HfZr2Ag (space group P4/mmm, #123), +1% isotropic strain within the (110) plane; PBEsol; volume 20.8 Å³/atom
In2GaPAs2 (space group Imm2, #44); PBEsol0; calculated band gap 1.36 eV
rock-salt GaN; HSEsol+SOC; calculated smallest direct gap 4.491 eV; shear modulus (Hill average) 175.3 GPa; Young's modulus (Hill average) 430.9 GPa; elastic constant C11 408.2 GPa; elastic constant C12 193.8 GPa; elastic constant C44 243.7 GPa [lab value: GaN (P63mc): shear modulus = 118 GPa, Young's modulus = 320 GPa; GaN (hexagonal, P63mc): band gap = 3.4 eV]
HfNbSnS6 (space group P-31c, #163); r2SCAN+D3(BJ); volume 22.0 Å³/atom
ZnGaF5 (space group Immm), -1.5% uniaxial strain along [100]; PBEsol; hole mass (harmonic mean over directions) 1.921 m_e; uniaxial stress, positive in tension -3.880 GPa
CdZn5SSe5 (space group P3m1, #156); HSE06; calculated smallest direct gap 2.300 eV
HfRh (space group P4/mmm, #123), using the TiRh cell parameters; PBEsol; bulk modulus 350 GPa
PdBiSn (space group R3m, #160); r2SCAN; density 9.762 g/cm³; mean distance to the nearest neighbour 2.769 Å; lattice constant a 3.622 Å; lattice constant c 19.49 Å; mean distance from the Bi site to its 3 nearest neighbours 2.854 Å
TaMo2Se6 (space group Cm), -0.8% biaxial strain in the (001) plane; rev-vdW-DF2; volume 20.6 Å³/atom
CrAl12 (space group Im-3, #204); SevenNet-l3i5 (machine-learned potential); longitudinal speed of sound in a polycrystal 6.727 km/s; transverse speed of sound in a polycrystal 3.242 km/s; elastic Debye temperature 429.1 K
C10H8As3O6V (space group C2, #5); RS-DDH; calculated smallest direct gap 3.539 eV
InGaAlP3 (space group P3m1, #156); SCAN; electron effective mass 0.14 m_e
In4AlPSb4 (space group R3m, #160); LDA; density of states within about 0.2 eV of the Fermi level 0.051 states/eV per atom
K2GeBr4 (space group I4/mmm, #139); MS0; electron effective mass 0.19 m_e
rutile TaO2 (space group P42/mnm, #136), -3.6% isotropic strain within the (110) plane; HSE06; density of states within about 0.2 eV of the Fermi level 0.207 states/eV per atom
SnGe5 (space group P21/m), +0.5% biaxial strain in the (001) plane; GFN1-xTB (tight binding); energy relative to the unstrained cell 0.465 meV/atom; mean in-plane stress, positive in tension 0.556 GPa